{"formula": "Au1 Ca5 Zn4", "sg": "P4/mmm, No. 123", "case": "(1 1 0) facet, slab thickness = 5.1 Å", "xc": "r2SCAN+D3(BJ)-ATM", "surface energy [J/m²]": 0.8}
{"formula": "Ba1 Cu2 Ga1 S4", "sg": "I-42m, No. 121", "case": "(1 0 0) facet, slab thickness = 9.5 Å", "xc": "r2SCAN+D3(BJ)-ATM+SOC", "remark": "doubtful: it includes the strain energy of another functional's geometry", "surface energy [J/m²]": 0.5}
{"formula": "Ir1 La1 P1 Rh1 Sn1", "sg": "P4/nmm, No. 129", "case": "(1 0 0) facet, slab thickness = 8.2 Å", "xc": "HSE12", "remark": "doubtful: it includes the strain energy of another functional's geometry", "surface energy [J/m²]": 1.1}
{"formula": "Mo1 Pt4", "sg": "I4/m, No. 87", "case": "(1 0 0) facet, slab thickness = 9.3 Å", "xc": "HSE06", "remark": "doubtful: it includes the strain energy of another functional's geometry", "surface energy [J/m²]": 2.7}
{"formula": "Au3 Ba1 Ge1", "sg": "I4mm, No. 107", "case": "(1 0 0) facet, slab thickness = 9.5 Å", "xc": "PBEsol", "surface energy [J/m²]": 0.8}
{"formula": "Mg1 S1 Se1 Zn1", "sg": "P6_3mc, No. 186", "case": "(10-10) facet, slab thickness = 6.9 Å", "xc": "AM05", "remark": "doubtful: it includes the strain energy of another functional's geometry", "surface energy [J/m²]": 0.5}
{"formula": "double perovskite Ca2CoTeO6", "case": "(0 1 0) facet, slab thickness = 8.4 Å", "xc": "r2SCAN+rVV10", "surface energy [J/m²]": 1.4}
{"formula": "C1 Ti2 V1", "sg": "P6_3/mmc, No. 194", "case": "(11-20) facet, slab thickness = 7.3 Å", "xc": "AM05", "remark": "doubtful: it includes the strain energy of another functional's geometry", "surface energy [J/m²]": 2.4}
{"formula": "Na2PtS2", "sg": "Immm", "case": "(010) surface, 9.9 Å film", "xc": "r²SCAN", "surface energy [J/m²]": 0.6}
{"formula": "Ba1 Cr1 S2", "sg": "P4/nmm, No. 129", "case": "(0 0 1) facet, slab thickness = 9.0 Å", "xc": "HSE06", "remark": "doubtful: it includes the strain energy of another functional's geometry", "surface energy [J/m²]": 0.4}
{"formula": "Ca2 Cu1 Fe1 O3 S1", "sg": "P4/nmm, No. 129", "case": "(1 0 0) facet, slab thickness = 9.4 Å", "xc": "SevenNet-l3i5 (machine-learned potential)", "surface energy [J/m²]": 0.7}
{"formula": "Mg1 Ni1 Si1", "sg": "Pnma, No. 62", "case": "(0 1 0) facet, slab thickness = 11.9 Å", "xc": "HSE06", "remark": "doubtful: it includes the strain energy of another functional's geometry", "surface energy [J/m²]": 1.5}